DFT results

Within DFT-PBEsol, Ti2MoAl5 in I4/mmm (remark: without LO-TO splitting) is found to have a maximum zone-center phonon frequency (no LO-TO splitting) of 346 1/cm.
TaVNi6 in Cmmm (+3% uniaxial strain along [100]) was studied in DFT-HSE06 (remark: without LO-TO splitting), where its maximum zone-center phonon frequency (no LO-TO splitting) equals 289 1/cm.
CaIn2O4 in Fd-3m was studied in PET-MAD-S 1.6 (machine-learned potential) (remark: without LO-TO splitting), where its maximum zone-center phonon frequency (no LO-TO splitting) equals 601 1/cm.
Within SOGGA, Ir2AuZn3 in Cmmm (remark: without LO-TO splitting) is found to have a maximum zone-center phonon frequency (no LO-TO splitting) of 231 1/cm.